Computed values

When tetragonal ordered Mg2.5Zn0.5Sn2 [P4/mmm, tetragonal] is calculated with r2SCAN meta-GGA, the colour CIELAB (L*) is 91, the colour CIELAB (a*) is 8, the colour CIELAB (b*) is 4 and the colour CIELAB (C*) is 8.
We ran r2SCAN meta-GGA on hexagonal Y2Pd6As3 [P-62m, hexagonal] and found that its colour CIELAB (L*) is 79, its colour CIELAB (a*) is -3, its colour CIELAB (b*) is 4 and its colour CIELAB (C*) is 4.